Simulation summary

LaVO3 [P21/c]
functional: r2SCAN+U
density: 6.50 g/cm³

Np(IO3)4 [P42/n]
functional: r2SCAN+rVV10
remark: elastically unstable
density: 6.15 g/cm³